DFT results

| Crystal | Symmetry | Case | Functional | Remark | Isotropic ¹⁷⁷Hf hyperfine coupling a [MHz] | Axial ¹⁷⁷Hf hyperfine coupling b (A∥ = a + 2b) [MHz] |
|---|---|---|---|---|---|---|
| hafnium oxide | Pca21, orthorhombic | (Mg_Hf–F_O) defect complex, charge 0, spin 1/2, on the O site with 3 Hf at a mean 2.10 Å, about C1 symmetry, nucleus: Hf with 7 O at 2.02 to 2.27 Å, 2.27 Å from the atom with the most spin | PBEsol on HSE06 geometries | this charge is never the stable one; the electron may be partly the host's own; the isotropic part lacks core polarization | -12.0 | -0.34 |